{"compound": "anatase titanium dioxide", "system": "substitutional nickel impurity at the titanium site, charge -1, spin 1/2, about D2d symmetry, nucleus: Ti with 6 O at 1.93 to 2.03 Å, 2.99 Å from the atom with the most spin, mean of 4 alike", "method": "r2SCAN on HSE06 geometries", "remark": "hardly checked against measurements for such a metal; in a test radical the isotropic part was over 25% off the all-electron value", "A_iso(⁴⁷Ti) [MHz]": 0.38, "⁴⁷Ti anisotropic hyperfine coupling b (A∥ = a + 2b) [MHz]": -0.21}